{"compound": "Y₂SiO₄S", "space_group": "Pbcm", "method": "r2SCAN", "E_form [eV/atom]": -3.34}
{"compound": "ScSbS₃", "space_group": "P2₁/m", "system": "p-type conduction", "method": "HSE06 + spin-orbit coupling", "900 K Seebeck coefficient when doped to 1e+18 carriers per cubic centimeter [μV K⁻¹]": 580, "900 K Seebeck coefficient when doped to 1e+19 carriers per cubic centimeter [μV K⁻¹]": 384, "900 K Seebeck coefficient when doped to 1e+20 carriers per cubic centimeter [μV K⁻¹]": 195, "900 K Seebeck coefficient when doped to 1e+21 carriers per cubic centimeter [μV K⁻¹]": 54}
{"compound": "SrI2·H2O", "space_group": "Pnma", "method": "r2SCAN", "calculated direct gap Eg,dir with spin-orbit coupling included [eV]": 4.18}
{"compound": "CaV₄O₁₀", "space_group": "Pmm2", "method": "r2SCAN+U", "remark": "without LO-TO splitting", "highest phonon wavenumber at q = 0 (without LO–TO splitting) [cm-1]": 1061}
{"compound": "CuPdP₂O₇", "space_group": "C2/c", "method": "r2SCAN", "E_above_hull [meV atom⁻¹]": 0.0, "cohesive energy of the solid [eV/atom]": 4.88, "D_calc [g/cm3]": 4.26}
{"compound": "ordered CuIn₀.₅Al₀.₅Se₂", "space_group": "I4̄", "system": "at 300 kelvin", "method": "r2SCAN", "cubic anharmonic force as a percentage of the harmonic force at classical thermal displacements": 21, "percent of heat-carrying phonon scattering due to four-phonon processes": 17, "percent of lattice heat conduction due to interband phonon tunneling": 2}
{"compound": "ordered GeTe₀.₇₅Se₀.₂₅", "space_group": "R3m", "method": "HSE06 + spin-orbit coupling", "intrinsic Seebeck coefficient at 300 K [μV K⁻¹]": 201, "intrinsic Seebeck coefficient at 600 K [μV K⁻¹]": 151, "intrinsic Seebeck coefficient at 900 K [μV K⁻¹]": 127}
{"compound": "CaGeSe2", "space_group": "Pm", "method": "r2SCAN and r2SCAN+rVV10", "maximum Pockels coefficient r_max [pm/V]": 71.8, "largest product of the cubed refractive index and the Pockels coefficient [pm/V]": 2868, "maximum n³r/ε with ε along the applied field [pm/V]": 70.2}
{"compound": "Ba₃Sc₄O₉", "space_group": "R3̄", "method": "r2SCAN", "mean linear thermal expansivity at 1000 K [×10⁻⁶ K⁻¹]": 12.1, "mean linear thermal expansivity at 1300 K [×10⁻⁶ K⁻¹]": 12.2}
{"compound": "Zn2Ge3O8", "space_group": "C2/m", "method": "r2SCAN", "wavenumber shift per unit pressure of the highest-lying mode [cm-1/GPa]": 4.8, "mode Grüneisen parameter of the highest-frequency phonon": 1.06, "smallest Gruneisen parameter of phonon modes at 50 cm-1 and above": 0.73, "bulk modulus of elasticity [GPa]": 168}
{"compound": "CuFeF₆", "space_group": "R3̄", "method": "r2SCAN+U", "one-dimensional r.m.s. amplitude of vibration of copper atoms at 0 K [angstrom]": 0.037, "one-dimensional r.m.s. amplitude of vibration of iron atoms at 0 K [angstrom]": 0.039, "one-dimensional r.m.s. amplitude of vibration of fluorine atoms at 0 K [angstrom]": 0.062}
{"compound": "CeMg2Si2-type BaPd₂As₂", "method": "r2SCAN", "plasma energy ħω_p along a [eV]": 4.7, "Drude plasma energy ħω_p in the c direction [eV]": 3.2}